Simulation summary

Mg$_3$VNiCu (space group F$\bar{4}$3m, #216), double counting: fixed, bands: r2scan, kelvin: 600 by r²SCAN+DMFT at 600 K with a fixed double counting, paramagnetic → E$_g$ (DMFT, paramagnetic) 0.0 eV, maximum persistent local magnetic moment along one axis in the paramagnetic state (DMFT) 1.39 μB, maximum instantaneous local moment along a single axis (DMFT) 2.37 μB
Mg$_3$TiPd$_2$ (space group Fd$\bar{3}$m, #227), double counting: fixed, kelvin: 600 by PBEsol+DMFT at 600 K with a fixed double counting, paramagnetic → E$_g$ (DMFT, paramagnetic) 0.0 eV, DMFT mass enhancement 1.20, DMFT-calculated electronic heat capacity coefficient per f.u. 10.5 mJ/(mol K²), maximum persistent local magnetic moment along one axis in the paramagnetic state (DMFT) 0.31 μB, maximum instantaneous local moment along a single axis (DMFT) 1.73 μB
Sr$_2$TiVN$_4$ (space group P4mm, #99), double counting: fixed, bands: pbesol, kelvin: 600 by PBEsol+DMFT at 600 K with a fixed double counting, paramagnetic → E$_g$ (DMFT, paramagnetic) 0.0 eV, DMFT mass enhancement 3.70, DMFT-calculated electronic heat capacity coefficient per f.u. 29.5 mJ/(mol K²), maximum persistent local magnetic moment along one axis in the paramagnetic state (DMFT) 0.82 μB, maximum instantaneous local moment along a single axis (DMFT) 1.70 μB
Nb5Fe4Pd (space group C2/m), double counting: fixed, bands: r2scan, kelvin: 600 by r²SCAN+DMFT at 600 K with a fixed double counting, paramagnetic → E$_g$ (DMFT, paramagnetic) 0.0 eV, maximum persistent local magnetic moment along one axis in the paramagnetic state (DMFT) 0.84 μB, maximum instantaneous local moment along a single axis (DMFT) 2.00 μB
Ti7Si (space group Im-3m), double counting: fixed, bands: pbesol, kelvin: 600 by PBEsol+DMFT at 600 K with a fixed double counting, paramagnetic → E$_g$ (DMFT, paramagnetic) 0.0 eV, DMFT mass enhancement 1.33, DMFT-calculated electronic heat capacity coefficient per f.u. 44.2 mJ/(mol K²), maximum persistent local magnetic moment along one axis in the paramagnetic state (DMFT) 0.38 μB, maximum instantaneous local moment along a single axis (DMFT) 1.70 μB
Ni$_3$Pd$_2$Cu$_3$ (space group P4mm, #99), double counting: fixed, bands: r2scan, kelvin: 600 by r²SCAN+DMFT at 600 K with a fixed double counting, paramagnetic → E$_g$ (DMFT, paramagnetic) 0.0 eV, maximum persistent local magnetic moment along one axis in the paramagnetic state (DMFT) 0.35 μB, maximum instantaneous local moment along a single axis (DMFT) 1.00 μB
Pd$_4$Te (space group Fdd2, #43) by PBEsol+DMFT at 600 K with a fixed double counting, paramagnetic → E$_g$ (DMFT, paramagnetic) 0.0 eV, DMFT mass enhancement 1.10, DMFT-calculated electronic heat capacity coefficient per f.u. 7.9 mJ/(mol K²), maximum instantaneous local moment along a single axis (DMFT) 0.67 μB, maximum persistent local magnetic moment along one axis in the paramagnetic state (DMFT) 0.00 μB
Fe5ZnN2 (space group Cmmm), double counting: fixed, bands: r2scan, kelvin: 600 by r²SCAN+DMFT at 600 K with a fixed double counting, paramagnetic → E$_g$ (DMFT, paramagnetic) 0.0 eV, maximum persistent local magnetic moment along one axis in the paramagnetic state (DMFT) 1.56 μB, maximum instantaneous local moment along a single axis (DMFT) 2.24 μB